First-principles data

Q: What does rev-vdW-DF2 give for TiMoSi4 (space group #22)?
A: The density of states within about 0.2 eV of the Fermi level is 0.354 states/eV per atom.

Task: estimate the GGA-PBEsol result for Hf2ZrNbO8 (space group Pmm2) (+0.8% biaxial strain in the (001) plane).
Answer: energy relative to the unstrained cell 2.375 meV/atom and mean in-plane stress, positive in tension 4.710 GPa

Task: estimate the r²SCAN result for Nb3Pt3SnGeSi2 (space group #6).
Answer: density of states within about 0.2 eV of the Fermi level 0.385 states/eV per atom

Experimentally, Ga0.75Al0.25As (alloy, F-43m) has a band gap of 1.81 eV (film, 300 K, direct, reflectivity).
Q: What does HSEsol give for ordered Ga0.75Al0.25As (space group #156) (under 4 GPa pressure)?
A: The calculated smallest direct gap is 1.476 eV.

Task: estimate the GGA-PBEsol result for TiVO4 (space group #65) ((100) biaxial strain, ε = -2.4%).
Answer: density of states within about 0.2 eV of the Fermi level 0.436 states/eV per atom, spin polarisation near the Fermi level 91.59 %, largest spin moment on one atom 0.897 μB, energy relative to the unstrained cell 24.00 meV/atom and mean in-plane stress, positive in tension -16.35 GPa

Q: What does DFT-LDA give for ZrTaNbN3 (space group #44)?
A: The energy of formation is -1.65 eV/atom.

Task: estimate the optB88-vdW result for Zr3CN2 (space group #12).
Answer: density of states within about 0.4 eV of the Fermi level 0.280 states/eV per atom and energy relative to the C2/m order with 50% unlike pairs -2.785 meV/atom

Q: What does PET-OMat-S (machine-learned potential) give for CdHgTe2 (space group P4/mmm) (+0.75% uniaxial strain along [001])?
A: The volume is 29.0 Å³/atom.

Q: What does r²SCAN give for MgCuO2 (space group #67)?
A: The density is 5.339 g/cm³, the mean distance to the nearest neighbour is 2.014 Å, the lattice constant a is 6.006 Å, the lattice constant b is 8.242 Å, the lattice constant c is 3.012 Å and the shortest distance from Cu to another atom is 1.959 Å.

Task: estimate the PET-OMat-S (machine-learned potential) result for Ba2AlPSe6 (space group #123).
Answer: energy of formation -0.87 eV/atom

Task: estimate the PBE0@PBE result for ordered Ga0.75Al0.25P0.25As0.75 (space group #8) ((010) biaxial strain, ε = +2.4%).
Answer: calculated band gap 2.00 eV

Q: What does PBE+D3(BJ) give for ordered InSe0.5S0.5 (space group #187)?
A: The volume is 27.7 Å³/atom.

Task: estimate the AM05 result for HfHgGa (space group #187).
Answer: density of states within about 0.4 eV of the Fermi level 0.429 states/eV per atom

Task: estimate the GGA-PBE result for Co3O4 (space group #227) (+1.5% strain along the [001] axis, no transverse cell relaxation) (remark: doubtful).
Answer: mean distance to the nearest neighbour 1.902 Å, shortest distance from Co to its first shell of neighbours 1.888 Å and longest distance from Co to its first shell of neighbours 1.945 Å

Q: What does GGA-PBEsol give for Lu2Pd2Si (space group #127)?
A: The energy of formation is -0.77 eV/atom.

Task: estimate the PET-MAD-S 1.6 (machine-learned potential) result for AlCu (space group #187) (under uniaxial strain of +1% in the [1-100] direction).
Answer: energy relative to the unstrained cell 0.484 meV/atom and uniaxial stress, positive in tension 1.229 GPa